Computed values

r2SCAN+rVV10 predicts that germanium selenide in Cmcm, #63 has a density of 5.54 g/cm³, an energy above competing phases of 79 meV/atom and a cohesive energy of 3.54 eV/atom. As measured, GeSe (Pnma) has a cohesive energy of 642 kJ/mol (heats of formation). As measured, GeSe (orthorhombic, Pnma) has a density of 5.529 g/cm³.

DFT (r2SCAN) predicts that InLaN2 in R-3m, #166 has a density of 7.60 g/cm³, an energy above competing phases of 96 meV/atom and a cohesive energy of 4.69 eV/atom.

DFT (r2SCAN) predicts that Ti4InN3 in P63/mmc, #194 has a density of 6.12 g/cm³, an energy above competing phases of -14 meV/atom, a cohesive energy of 6.03 eV/atom and a states at Fermi level of 0.23 per eV per atom.

hybrid DFT (HSE06) gives Sn4TiBe5Cu4Li6S20 in I-4, #82 a density of 3.30 g/cm³.

r2SCAN+rVV10 gives Mg2Li2SbAs in I-42d, #122 a density of 3.31 g/cm³, an energy above competing phases of 14 meV/atom and a cohesive energy of 2.89 eV/atom.

DFT (r2SCAN) predicts that KSbO2 in C2/c, #15 has a density of 4.27 g/cm³, an energy above competing phases of -38 meV/atom and a cohesive energy of 3.90 eV/atom.

DFT (r2SCAN) gives HfScN2 in P4/mmm, #123 a density of 9.14 g/cm³, an energy above competing phases of -5 meV/atom, a cohesive energy of 7.10 eV/atom and a states at Fermi level of 0.21 per eV per atom.

r2SCAN+rVV10 predicts that SnAu5PtRb6Sb3 in Pm, #6 has a density of 6.97 g/cm³ and a cohesive energy of 3.04 eV/atom.

r2SCAN+rVV10 predicts that Th3Ca3F16 in P321, #150 has a density of 6.32 g/cm³, an energy above competing phases of 85 meV/atom and a cohesive energy of 6.02 eV/atom.

DFT (r2SCAN) predicts that Sr2As7I in P213 has a density of 4.88 g/cm³, an energy above competing phases of -6 meV/atom and a cohesive energy of 3.23 eV/atom.

DFT (r2SCAN) gives Pd2BaGeSi in Cc, #9 a density of 6.68 g/cm³, a cohesive energy of 4.49 eV/atom and a states at Fermi level of 0.343 per eV per atom.

DFT (r2SCAN) gives TlCuGaO4 in P21/m a density of 7.86 g/cm³ and a cohesive energy of 4.10 eV/atom.